formula, system, theory, remark, "solute binding energy at the most stable site relative to an interstitial site in bulk Cu, negative if bound [eV]"
oxygen at the Σ13 (431)[-111] symmetric tilt boundary of face-centered cubic Cu, 0.98 nm² per solute atom, RPBE, the same calculation in r2SCAN missed its lab check, -1.05